DFT results

* Fr$_{2}$KMn$_{2}$F$_{7}$ in I4/mmm: r2SCAN+U sizes of spin moments (with spin-orbit coupling, Mn) 4.21 μB
* Nb$_{2}$Fe$_{3}$Ge in P6$_{3}$/mmc: r²SCAN field gradient Vzz (Ge) -2.89 ×10²¹ V/m², field gradient's asymmetry (Ge) 0.00, quadrupole coupling size (Ge) 13.7 MHz, highest NQR line (Ge) 2.28 MHz
* TlNCl in Immm: r2SCAN+rVV10 shifted to the HSE06 gap refractive index at 589 nm (along a) 1.95, refractive index at 589 nm (along b) 2.02, refractive index at 589 nm (along c) 1.89
* CsNiCoCl$_{6}$ in P312: r2SCAN+U+rVV10 volume 27.5 Å³ per atom